Simulation summary

| Crystal | Space group | Functional | Surface energy per unit area [J/m2] |
|---|---|---|---|
| LaGeSb(021) surface | Cmcm | DFT (r2SCAN) | 0.73 |